Re2O5(SO4)2 in Pba2
functional: r²SCAN+rVV10
high-frequency edge of the phonon DOS: 1406 cm^-1
highest zone-centre LO frequency: 1406 cm^-1
mean phonon frequency: 497 cm^-1
T_D derived from the average phonon frequency: 954 K
largest gap in the vibrational density of states (VDOS): 205 cm^-1
vibrational energy at 0 K: 92.5 meV/atom

Ag1 Ca2 S4 Y1 in P2/m, #10
functional: r2SCAN
high-frequency edge of the phonon DOS: 343 cm^-1
highest zone-centre LO frequency: 343 cm^-1
mean phonon frequency: 175 cm^-1
T_D derived from the average phonon frequency: 336 K
largest gap in the vibrational density of states (VDOS): 0 cm^-1
vibrational energy at 0 K: 32.6 meV/atom

O3 Ti1 Tl2 in Pnma, #62
functional: r2SCAN
high-frequency edge of the phonon DOS: 790 cm^-1
mean phonon frequency: 265 cm^-1
T_D derived from the average phonon frequency: 508 K
largest gap in the vibrational density of states (VDOS): 41 cm^-1
vibrational energy at 0 K: 49.2 meV/atom
specific heat capacity at constant volume c_V (T = 298 K): 0.248 kJ/(kg K)

Cu1 Eu1 O6 Te1 in P-31c, #163
functional: r2SCAN
high-frequency edge of the phonon DOS: 702 cm^-1
mean phonon frequency: 366 cm^-1
T_D derived from the average phonon frequency: 701 K
largest gap in the vibrational density of states (VDOS): 40 cm^-1
vibrational energy at 0 K: 68.0 meV/atom
specific heat capacity at constant volume c_V (T = 298 K): 0.386 kJ/(kg K)